DFT results

## CoCuIn3 in P3m1
LDA results
electronic DOS in a window of about ±0.2 eV centered on the Fermi energy: 0.388 states/eV per atom

## RuCoAl in Cmcm, (001) surface, 6.4 Å film
LDA results
electronic DOS in a window of about ±0.2 eV centered on the Fermi energy: 1.557 states/eV per atom
degree of spin polarisation around E_F: -13.90 %
largest single-site spin moment (m_max): 1.309 μ_B

## RhPt2Pd8 in C2/m, (001) surface, 17.7 Å film
PBEsol results
electronic DOS in a window of about ±0.2 eV centered on the Fermi energy: 1.982 states/eV per atom

## K2AgAuTe2 in No. 187
WC results
electronic DOS in a window of about ±0.2 eV centered on the Fermi energy: 0.032 states/eV per atom

## W3B2 in P4/mbm, (101) surface, 9.7 Å film
r²SCAN+SOC results
electronic DOS in a window of about ±0.2 eV centered on the Fermi energy: 0.518 states/eV per atom

## Pt3In(100) surface in No. 139, 8.1 Å film
BLYP results
electronic DOS in a window of about ±0.2 eV centered on the Fermi energy: 0.813 states/eV per atom

## Cu3Au-type CrPt3(311) surface, 3.5 Å film
vdW-DF-cx results
electronic DOS in a window of about ±0.2 eV centered on the Fermi energy: 1.196 states/eV per atom
degree of spin polarisation around E_F: 44.40 %
largest single-site spin moment (m_max): 3.277 μ_B

## Y2ScRh3, (010)-cut slab, about 14 Å thick ({110} on the underlying cubic axes), with Ir for the outermost Rh
r2SCAN results
electronic DOS in a window of about ±0.2 eV centered on the Fermi energy: 0.514 states/eV per atom

## Zr2NbAg, (110)-cut slab, about 7 Å thick, with Li for the outermost Ag
rMS-RPBEl results
electronic DOS in a window of about ±0.2 eV centered on the Fermi energy: 1.348 states/eV per atom

## YPt3As(100) surface in No. 107, 10.0 Å film
HISS results
electronic DOS in a window of about ±0.2 eV centered on the Fermi energy: 0.435 states/eV per atom

## TaPt3Ni(001) surface in No. 15, 8.9 Å film
SOGGA results
electronic DOS in a window of about ±0.2 eV centered on the Fermi energy: 1.051 states/eV per atom

## Pt3Te2(10-10) surface in No. 155, 7.8 Å film
r2SCAN results
electronic DOS in a window of about ±0.2 eV centered on the Fermi energy: 0.397 states/eV per atom